First-principles data

formula; symmetry; case; experiment; theory; remark; result
LuO3; Cmcm; +2% biaxial strain in the (001) plane, other dimensions held; -; optB88-vdW; -; mean density of states in a window of roughly ±0.2 eV centred on E_F 1.082 states/eV per atom
AgZn3InS5; P1; pressure: 1 GPa; AgZn3InS5 (phase not stated) at ambient pressure: refractive index 2.4 (at 639 nm, in the basal plane, 298 K); r²SCAN; -; "frequency of the lowest Γ-point optical mode (negative values denote imaginary frequencies) 44.04 cm-1; average ε_∞ 5.786; long-wavelength index of refraction (isotropic average) 2.405"
La4Ni3PtZn2; Cm; -; -; r²SCAN; -; formation energy per atom -0.50 eV atom⁻¹
AgAu2Cu2; C2/m; -; -; PET-OMAD-S (machine-learned potential); -; "VRH shear modulus G 31.33 GPa; Hill-averaged Young's modulus 87.75 GPa; maximum phonon frequency at Γ (simulation cell) 181.7 cm-1; energy of mixing ΔE_mix (reference states: Au3Cu2 and Ag3Cu2, both in space group C2/m) -21.48 meV atom⁻¹; VRH Poisson's ratio 0.401; longitudinal sound speed in the polycrystalline material 3.653 km/s"
CsSrIrH6; F-43m; -; -; HSE; -; calculated band gap E_g 4.25 eV
Hf4ZnGa; I422; -; -; PET-MAD-S 1.6 (machine-learned potential); -; formation energy per atom -0.34 eV atom⁻¹
Mg2SrO3; P-3m1; -; -; PET-OMAD-S (machine-learned potential); -; "second-order elastic constant C44 82.89 GPa; VRH Poisson's ratio 0.234; longitudinal sound speed in the polycrystalline material 7.301 km/s; shear sound speed (polycrystalline) 4.302 km/s; Θ_D (elastic) 626.0 K"
In2GaP2Sb; I-4m2; pressure: 0.5 GPa; -; r²SCAN; without LO-TO splitting; maximum zone-center phonon frequency (no LO-TO splitting) 320 cm-1